First-principles data

At the r²SCAN+rVV10 level, a shorted capacitor of polar (Pca21) ZrO2 (001) on Ti-ended TiN(111) and under Mo(110) (8 cation planes thick, rock-salt TiN and bcc Mo strained to fit the film, abrupt single-domain model, polarization counted from cubic fluorite, polarized toward the top interface, planes counted from the interface that the polarization points away from) (remark: not checked against measurements) shows a DOS(E_F) of cation plane 7 of 0.0077 per eV per cation and a DOS(E_F) of cation plane 8 of 0.13 per eV per cation.